Calculated properties

At the r2SCAN meta-GGA level, triclinic Rh5CoTa4 (space group P-1) shows a largest local spin moment inside an integration sphere of 1.20 Bohr magnetons.